DFT results

crystal & symmetry & system & theory & remark & barrier to splitting gaseous H2S in r2SCAN [eV] \\
\hline
tetragonal praseodymium nickel boride (PrNiB₄) & I4/mmm & (111) slab & DFT-r2SCAN & on (111), with the saddle 0.58 eV below the gas & 0.00 \\